When Rb₂K₂Hg₂O (space group C2/m, No. 12) is calculated with r2SCAN, the color coordinate L* is 57, the colour parameter a* is 7, the b* coordinate in CIELAB colour space is 8 and the chroma in the CIE L*a*b* colour space is 10.
We ran r2SCAN+U+rVV10 on Ba₂MnBr₆ (space group P2₁/c, No. 14) and found that its calculated minimum vertical gap between the valence and conduction bands is 4.06 eV.
We ran r2SCAN shifted to the HSE06 gap on LiLu(CO₃)₂ (space group R-3, No. 148) and found that its index of refraction at 589 nm for light polarized perpendicular to the c-axis is 1.77 and its index of refraction along c at a wavelength of 589 nm is 1.58.
When Y₂Ti₂O₅S₂ (space group I4/mmm, No. 139) is calculated with r2SCAN, the mean Bader basin volume V_Bader of Y is 12.7 Å3, the mean Bader basin volume V_Bader of Ti is 7.3 Å3, the mean Bader basin volume V_Bader of O is 14.6 Å3 and the mean Bader basin volume V_Bader of S is 23.9 Å3.
When La₆GeBi₂Te₃ (space group C2/m, No. 12) is calculated with r2SCAN+rVV10, the shortest La–Ge bond length is 3.06 Å, the shortest La–Bi bond length is 3.24 Å and the shortest La–Te bond length is 3.24 Å.
When Hf₃Ir₂CuAl₃ (space group P-62m, No. 189) is calculated with r2SCAN, the unscreened Drude plasma frequency ħω_p is 3.48 eV, the minimum unscreened plasma energy over polarizations is 1.22 eV, the energy of the lowest-lying plasmon is 17.38 eV, the localised surface plasmon Q factor (−ε_1/ε_2) for 633 nm light is 0.08, the solar absorptance of an opaque sample is 42 % and the visible light transmittance of a 10 nm film is 21 %.
We ran r2SCAN on Ba₃Au₄Sn₂ (space group C2/m, No. 12) and found that its Sn 5p PDOS per atom integrated over occupied states is 3.6 and its mean energy of the filled tin 5p states measured from the Fermi level is -1.81 eV.
We ran r2SCAN+rVV10 on VOF₃ (space group P2₁/c, No. 14) and found that its calculated minimum vertical gap between the valence and conduction bands is 3.82 eV.
We ran r2SCAN + SOC on Rb₅ScO₄ (space group Pmmn, No. 59) and found that its r2SCAN+SOC band gap is 2.22 eV.
When La₄Rh₂I (space group R-3m, No. 166) is calculated with r2SCAN+rVV10, the absorptive part of the interband relative permittivity at 3 eV is 11 and the absorptive part of the interband relative permittivity at 5 eV is 7.5.
We ran r2SCAN on Ba₂(Se₂O₅)(SeO₃) (space group P-1, No. 2) and found that its r2SCAN band gap without spin-orbit coupling is 3.79 eV.
When ZnIn₂SeS₃ (space group P2/m, No. 10) is calculated with r2SCAN+rVV10, the bulk modulus K is 45 GPa.
We ran r2SCAN on IrPd₇Pt₄ (space group P-3m1, No. 164) and found that its Ir spin moment magnitude (with SOC) is 0.04 Bohr magnetons and its spin contribution to the total magnetic moment with SOC is 1.24 μB per formula unit.
We ran r2SCAN on Fe2Rh3Pd (space group P4/mmm) and found that its absorptive part of the interband relative permittivity at 0.5 eV is 55, its absorptive part of the interband relative permittivity at 0.75 eV is 54, its absorptive part of the interband relative permittivity at 1 eV is 42, its absorptive part of the interband relative permittivity at 1.25 eV is 38, its absorptive part of the interband relative permittivity at 1.5 eV is 37 and its absorptive part of the interband relative permittivity at 2 eV is 29.
We ran r2SCAN+rVV10 on BaH₂Br₄ (space group Fdd2, No. 43) and found that its electron DOS effective mass is 1.8 mₑ, its effective conduction band density of states (300 K) is 6.1e+19 cm⁻³, its energy separation between the two lowest conduction bands is 0.19 eV, its hole effective mass is 2.0 mₑ, its DOS effective mass m*_DOS (holes) is 2.8 mₑ and its effective density of states in the valence band at 300 K is 1.2e+20 cm⁻³.
We ran r2SCAN on V2Mn2Ga (space group I4mm) and found that its DOS at the Fermi level is 0.29 per eV per atom.
When Rb₂SrPu₃O₁₂ (space group P-1, No. 2) is calculated with r2SCAN, the spin contribution to the total magnetic moment with SOC is 1.90 μB per formula unit.
When CdIn₄Sb₄Se (space group R3m, No. 160) is calculated with r2SCAN+rVV10, the D(E_F) with spin-orbit interaction is 0.002 per eV per atom.
We ran r2SCAN on LiRhH₃ (space group Pm-3m, No. 221) and found that its color coordinate L* is 72, its colour parameter a* is 16, its b* coordinate in CIELAB colour space is -7 and its chroma in the CIE L*a*b* colour space is 17.
We ran r2SCAN on NdPdTl (space group P-62m, No. 189) and found that its reflectance (λ = 450 nm) is 51 %, its reflectance (λ = 550 nm) is 49 %, its reflectance (λ = 633 nm) is 55 % and its reflectance (λ = 650 nm) is 54 %.
When Ca₂Ni₂Rh (space group Immm, No. 71) is calculated with r2SCAN, the Ni–Ni nearest-neighbor distance is 2.41 Å, the shortest Ni–Rh bond length is 2.47 Å and the shortest Ca–Ni bond length is 2.93 Å.
When Sr2Al(CO3)F5 (space group P21/c) is calculated with r2SCAN, the mean Bader basin volume V_Bader of Sr is 16.4 Å3, the mean Bader basin volume V_Bader of Al is 3.0 Å3, the mean Bader basin volume V_Bader of C is 3.2 Å3, the mean Bader basin volume V_Bader of O is 15.0 Å3 and the mean Bader basin volume V_Bader of F is 14.0 Å3.
When Sr₂PdPt₃Sn₄ (space group P-4m2, No. 115) is calculated with r2SCAN, the ρ × λ (worst axis) is 44.0 ×10⁻¹⁶ Ω m².
We ran r2SCAN+U on Ba₃CaCuSi₆O₁₇ (space group Ama2, No. 40) and found that its saturation magnetisation μ_0M_s is 0.028 T.